Si(OSiH3)(OH)2-OSiH3 + H2O (aq), TS3 of Si-O cleavage, SiO2 cluster model, 4 further explicit waters, in pure water, associative path; at this point: H transfer; ωB97M-V/SMD//B3LYP-D4; Wiberg bond index of the Si–O bond to the leaving group: 0.41; IAO charge on the central Si atom: 1.86 e; partial charge on the leaving oxygen from intrinsic atomic orbital analysis: -0.90 e
Mo (Im-3m), randomly distributed Ar_Mo substitutional defects, defect-to-lattice-site ratio 3.0:100, frozen ions, orientationally averaged; r2SCAN + Kubo-Greenwood on PBEsol geometries; ρ0: 27.3 μΩ·cm; residual electrical resistivity normalized by defect concentration: 9.1 μΩ cm per % of sites
Ni2Al3 (P-3m1), Co on Ni's site; PBEsol on r2SCAN geometries (remark: not checked against measurements); solution energy of Co relative to bulk Co and bulk Ni: 0.34 eV
amorphous In-Ga-Zn oxide (In:Ga:Zn = 2:1:2), In atom (bonded to 6 O; to 5 O without the defect; 2.65 Å from the defect) at interstitial H (charge -1; as a hydroxyl; nearest metals In at 2.7 Å, Zn at 2.7 Å, Zn at 2.7 Å, Ga at 2.9 Å and Zn at 3.0 Å); HSE06 on r2SCAN geometries (remark: such values missed their lab check, which had only other elements; a learned potential made the glass; metals trap two of the electrons, and in HSE06 such forms are almost never as stable as charge +1; includes a lasting rearrangement of the glass); QCC C_Q for In-115: -208 MHz
amorphous Si4O5N2, reaction Si-O + HCl → Si-Cl + H-O of one molecule with one Si-O bond, at one 1.62 Å bond picked as typical, with the attacked Si bonded to 3 O and 1 N, and the leaving O to 2 Si at an angle of 124° to the bond; r2SCAN+rVV10 (remark: a learned potential made the glass); zero-point vibrational energy correction for the pre-reactive complex with respect to the separated molecule and glass: 0.06 eV
cobalt-doped zinc blende ZnO, 8.33 at.% on the cation sublattice, zero stress, one Zn44Co4O48 special quasirandom structure (SQS); r2SCAN (remark: not checked against measurements; an electronic state is unsure); unit-cell parameter a: 4.553 Å
reaction CoCp2* + O* → Co(Cp)* + cyclo[CH(O)CHCHCHCH]* on Co(0001); harmonic transition-state theory on RPBE//rev-vdW-DF2 (remark: only an estimate, as no saddle converged); log10(kf/s⁻¹) at 200 °C, per site at unit coverages: -4.8; log10(kf/s⁻¹) at 300 °C, per site at unit coverages: -1.8; log10(kf/s⁻¹) at 400 °C, per site at unit coverages: 0.3; lg(k_rev/s⁻¹) at 300 °C, site-normalised, unit coverages: 2.2
clean In0.5Ga0.5As(110), recoil ejection of Ga from the surface, θ = 50° from the outward normal, φ random over open azimuths, Ga with 3 Ga-As surface bonds sitting 0.84 Å beneath the highest atom, 1.46 nm² cell, T = 0 K; r2SCAN molecular dynamics (remark: not checked against measurements; it passes close to another atom; a weaker kick sends it skimming sideways, and might free it in the end); min. recoil energy required for ejection: 11.1 eV; ratio of threshold recoil energy to frozen-atom removal energy: 1.90
Al(acac) adsorbed on Al/Cu-terminated η2-CuAl(001) (axes b < c < a), acac: acetylacetonate; rev-vdW-DF2; smallest bond length between Al of the adsorbate and Cu of the surface: 2.52 Å; shortest bond between an Al atom of the adsorbate and an Al atom of the surface: 2.73 Å; smallest bond length between O of the adsorbate and Al of the surface: 1.86 Å; smallest bond length between C of the adsorbate and Al of the surface: 2.16 Å; max. C-C bond length (adsorbate): 1.52 Å; longest Al-O bond length in the adsorbate: 1.90 Å
Al3Os2 (I4/mmm), isolated 1.76 nm thick (110) slab, 8-layer slab at 300 K, current in the [1-10] direction, from site projections within atomic spheres; r2SCAN; fraction of the ballistic conductance carried by layer 1 from the top (Al/Os): 22.6 %; fraction of the ballistic conductance carried by layer 2 from the top (Al/Os): 10.1 %; fraction of the ballistic conductance carried by layer 3 from the top (Al/Os): 8.3 %; fraction of the ballistic conductance carried by layer 4 from the top (Al/Os): 9.0 %
reconstructed amorphous InGaZnO4 with OH, plus 1.7 HCl per nm², recoil ejection of Cl from the surface, PKA: outermost Cl with 1 Cl–Ga bond to the surface, E_PKA = 5.369 eV, direction: outward normal, cell: 1.16 nm², temperature: 0 K, one trajectory; r2SCAN molecular dynamics (remark: a learned potential made the glass); magnetisation integrated within the Cl's atomic spheres at t = 10.3 fs: 0.00 μB; magnetisation integrated within the Cl's atomic spheres at t = 20.8 fs: 0.00 μB; magnetisation integrated within the Cl's atomic spheres at t = 32.8 fs: 0.00 μB; magnetisation integrated within the Cl's atomic spheres at t = 47.8 fs: 0.00 μB; magnetisation integrated within the Cl's atomic spheres at t = 65.8 fs: 0.35 μB; magnetisation integrated within the Cl's atomic spheres at t = 86.8 fs: 0.42 μB
monocation [Mo(HPO4)(H2O)5]⁺ in water solution, octahedral, quartet, ligand bound by 1 phosphoryl O, protonated at phosphoryl O; ligand, in any protonation state: phosphate; ωB97M-V/SMD//B3LYP-D4 with no outer waters; highest occupied molecular orbital (HOMO) energy: -8.766 eV; lowest virtual orbital energy εL (possibly a diffuse state): 0.423 eV; implicit-solvent free energy of solvation: -514.3 kJ mol⁻¹; dipole moment in the center-of-mass frame: 23.37 D
lone Ru adatom on biaxially stretched single-layer WS2 (1.5% tensile strain); PBEsol (remark: the same calculation in r2SCAN+rVV10 missed its lab check on barriers); ΔE_hop, easy direction: 1.289 eV
4H-SiC, silicon-on-carbon antisite complexed with a silicon-on-carbon antisite (Si_C–Si_C), 4H polytype, charge +2, Cs symmetry, local vibrational mode: the highest of 3, in a phonon gap; r2SCAN; kinetic energy distribution (KED) fraction for the Si atom in the defect: 0.25; kinetic-energy fraction of the mode carried by the higher-contributing of 2 Si atoms 2.18 Å from the defect's Si: 0.20; modal kinetic energy fraction (one Si at 2.52 Å from the defect Si): 0.20; kinetic energy distribution (KED) fraction for one silicon atom in the vicinity of the defect: 0.10; mode localisation by kinetic energy fraction on the more weakly participating of 2 Si neighbours 2.18 Å from the defect's Si: 0.08; angle between the c axis and the displacement of the defect Si atom: 47 °
Ruddlesden-Popper Ba5Zr4O13, stress-free; PBEsol (remark: not checked against measurements); reaction energy from 4 perovskite BaZrO3 and 1 rock-salt BaO: -207.2 meV per formula unit
chemisorbed H on stepped Rh(211), 1.4 H atoms per nm², energetically preferred site; rev-vdW-DF2; lowest of the three vibrational frequencies of H (host atoms fixed): 279 cm^-1; frequency ν of the second stiffest of the three localized H modes with the host held fixed: 1033 cm^-1; highest of three vibrational eigenfrequencies with only the H atom free to move: 1293 cm^-1